First-principles data

Within r2SCAN+rVV10, monoclinic In₅AlGa₂N₈ (space group Cm, no. 8) is found to have an energy of mixing from In5Al3N8 and In5Ga3N8 in the Cm structure of 1.611 meV/atom.